{"compound": "Al2In3P5", "space_group": "I-4m2", "method": "GFN1-xTB (tight binding)", "volume per atom [Å³/atom]": 24.4}
{"compound": "Al3PAs2", "space_group": "P3m1", "method": "SevenNet-l3i5 (machine-learned potential)", "volume per atom [Å³/atom]": 22.5}
{"compound": "Cu2NaKSe2", "space_group": "P-3m1", "system": "under biaxial strain of -3% in the (0001) plane", "method": "GGA-PBEsol", "elastic strain energy [meV per atom]": 21.50, "average of the two in-plane principal stresses (tension taken as positive) [GPa]": -5.689}
{"compound": "CoNbSi", "space_group": "F-43m", "method": "AM05", "harmonic average of the effective mass of holes over crystal directions [m0]": 0.539, "isotropic shear modulus μ (Hill approximation) [GPa]": 115.7, "isotropic Young's modulus in the Voigt–Reuss–Hill (VRH) scheme [GPa]": 293.0, "elastic stiffness coefficient c11 [GPa]": 366.8, "elastic stiffness coefficient c12 [GPa]": 129.9}
{"compound": "HgMgS2", "space_group": "P-4m2", "system": "at 2 GPa", "method": "GW (G0W0 from PBE)", "theoretical electronic band gap [eV]": 2.14}
{"compound": "Zn3CaO4", "space_group": "R3m", "method": "GGA-PBEsol", "remark": "without LO-TO splitting", "maximum zone-center phonon frequency (no LO-TO splitting) [cm-1]": 597}
{"compound": "Na3TeO4Cl", "space_group": "P-43m", "method": "GGA-PBEsol", "remark": "doubtful", "harmonic average of the effective mass of holes over crystal directions [m0]": 2.987}
{"compound": "AgK4RbO2Te", "space_group": "P4/mmm", "method": "r2SCAN meta-GGA", "mass per unit volume [g/cm³]": 3.056, "avg. NN distance rNN [Å]": 2.586, "cell length a [Å]": 5.377, "length of lattice vector c [Å]": 9.573, "average bond length from Rb to its 2 closest atoms [Å]": 2.779, "average bond length from K to its 2 closest atoms [Å]": 2.706}
{"compound": "AuIn2", "space_group": "I4/mcm", "method": "TM", "D(E) averaged from about 0.2 eV below to about 0.2 eV above EF [states/eV per atom]": 0.367}
{"compound": "Ni8CoFeMn2", "space_group": "Fmmm", "method": "AM05", "remark": "not the ground state; doubtful: it includes the strain energy of another functional's geometry", "formation energy referenced to the Pmmm phases of MnCoNi4 and MnFeNi4 [meV per atom]": -6.229}
{"compound": "Al2PtRh", "space_group": "Pmmm", "method": "optB88-vdW", "formation energy from the elements [eV atom⁻¹]": -1.00}
{"compound": "MgRbAsBr5Cl", "space_group": "P1", "method": "PET-OMat-S (machine-learned potential)", "volume per atom [Å³/atom]": 35.5}
{"compound": "LiCuInAlTe3S", "space_group": "P1", "method": "GGA-PBEsol", "longitudinal acoustic velocity (polycrystalline average) [km/s]": 3.722, "transverse wave speed cT in a polycrystalline solid [km/s]": 1.921, "Debye characteristic temperature from elastic data [K]": 214.4}
{"compound": "Cu2CaSe2", "space_group": "P-3m1", "method": "SevenNet-0 (machine-learned potential)", "remark": "without LO-TO splitting", "maximum zone-center phonon frequency (no LO-TO splitting) [cm-1]": 191}
{"compound": "AgNiPt8", "space_group": "P2/m", "method": "PET-OMat-S (machine-learned potential)", "volume per atom [Å³/atom]": 15.3}
{"compound": "AuNiMg2", "space_group": "Fm-3m", "method": "GGA-PBEsol", "elastic stiffness coefficient c44 [GPa]": 68.51, "direction-averaged ωp [eV]": 7.181, "⟨ρλ⟩ (orientational average) [10⁻¹⁶ Ω m²]": 8.282, "ν (Hill average)": 0.368}
{"compound": "InKC2O6", "space_group": "R-3", "system": "under biaxial strain of +1.6% in the (0001) plane", "method": "r2SCAN meta-GGA", "cell length a [Å]": 5.042, "length of lattice vector c [Å]": 18.11, "mass per unit volume [g/cm³]": 3.422, "avg. NN distance rNN [Å]": 1.519, "shortest K–neighbor distance in the first coordination shell [Å]": 2.731, "longest K bond length in the first coordination shell [Å]": 2.731}
{"compound": "Pt5CdSb", "space_group": "P4/mmm", "method": "GGA-PBEsol", "bulk elastic modulus [GPa]": 200}
{"compound": "Y2S3", "space_group": "C2/m", "method": "HSE06 hybrid DFT", "lowest ω_opt(Γ) (< 0 if imaginary) [cm-1]": 84.17}
{"compound": "Sb2Sc2SeS3Te2", "space_group": "Cm", "method": "HSE06+D3(BJ)", "volume per atom [Å³/atom]": 24.8}
{"compound": "Sr2SeTe", "space_group": "R3m", "method": "GGA-PBEsol", "volume per atom [Å³/atom]": 44.8}
{"compound": "V4SiTe8", "space_group": "F-43m", "method": "PET-OMat-S (machine-learned potential)", "lowest ω_opt(Γ) (< 0 if imaginary) [cm-1]": 61.07}
{"compound": "Sn2Ge5Si", "space_group": "P3m1", "system": "[0001] axis strained uniaxially by +1.5%", "method": "r2SCAN meta-GGA", "remark": "without LO-TO splitting", "maximum zone-center phonon frequency (no LO-TO splitting) [cm-1]": 369}
{"compound": "BaPAs", "space_group": "P21/m", "method": "HSE06 hybrid DFT", "formation energy from the elements [eV atom⁻¹]": -0.83}